InP (F-43m) with Cd on 1.56% of the In sites (3.1×10²⁰ cm⁻³), periodic array of neutral dopants, at the undoped r2SCAN+rVV10 lattice, no spin-orbit coupling
functional: TASK on r2SCAN geometries
remark: not checked against measurements
dopant scattering strength for holes 0.16 eV from the band edge at scattering vector 0.46 Å⁻¹, as rms matrix element times cell volume: 48 eV Å³

GeCl(OH)2–OGeH3 + H2O (aqueous Ge–O cleavage, GeO2 cluster model), 3 further explicit waters, in pure water, associative path
functional: ωB97M-V/SMD//B3LYP-D4
remark: this method missed its lab check
electronic energy of the entrance-channel complex relative to the separated-reactant asymptote: -43.8 kJ/mol
electronic energy of transition state 1 (germanium–oxygen bond formation) referenced to the infinitely separated reactants: -32.1 kJ/mol
relative electronic energy of the first intermediate (adduct, separated reactants = 0): -42.6 kJ/mol
ΔE(TS2, H transfer) relative to separated reactants: -30.8 kJ/mol
electronic energy of the adduct intermediate IM2 with respect to the separated reactants: -35.1 kJ/mol
ΔE(TS3, H transfer) relative to isolated reactants: -35.2 kJ/mol